Computed values

Crystal; System; Functional; Remark; Average O adsorption energy referenced to gaseous H2O less H2, negative if exothermic [eV]
a layer of atomic O on the Al-terminated NiAl(100) surface; 4.5 O atoms/nm²; rev-vdW-DF2; "this method missed its lab check on pure metals; the clean slab may be magnetic; the layer reconstructs the surface, and other reconstructions may be lower"; -1.81